First-principles data

r2SCAN+rVV10 predicts that one H2 molecule on free-standing graphene with a divacancy whose 4 rim atoms are replaced by O (in the physisorbed state) has a distance of its centre of mass from the sheet's mid-plane of 2.49 Å, a lateral distance of its centre of mass from the defect's centre of 0.11 Å, an acute angle between the molecule's axis and the sheet's normal of 12 degrees, a Bader charge of the molecule of 0.00 e, a shortest distance from the molecule's H to the sheet's O of 2.83 Å and a shortest distance from the molecule's H to the sheet's C of 3.30 Å.

r2SCAN+rVV10 predicts that one H₂O molecule on free-standing nanoporous monolayer h-BN (one six-atom ring removed, 6 rim atoms each terminated by one H) (at the TS for diffusion through the layer) has a distance of its centre of mass from the sheet's mid-plane of 0.19 Å, a lateral distance of its centre of mass from the defect's centre of 0.32 Å, an acute angle between the line from the molecule's O to the mean of its H and the sheet's normal of 63 degrees, a Bader charge of the molecule of 0.02 e, a shortest distance from the molecule's O to the sheet's H of 1.82 Å and a longest O-H bond length in the molecule of 0.967 Å.